- cubic Cs₂MnBr₆ [Fm-3m]: hybrid DFT (HSE06) V/N 36.2 A^3/atom